Simulation summary

According to r2SCAN on HSE06 geometries, O_{P}-Vac_{Ga} in cubic GaP (charge -1, spin 1/2, about C1 symmetry, nucleus: P with 3 Ga at 2.32 to 2.36 Å, 3.44 Å from the atom with the most spin) (remark: the isotropic part lacks core polarization) has an isotropic hfcc a(³¹P) of 467 MHz and a ³¹P anisotropic hyperfine coupling constant b (A∥ = a + 2b) of 89.0 MHz.